Computed values

La5U2S12 in C2/m was studied in r2SCAN+rVV10, where its volume equals 27.5 Å³ per atom.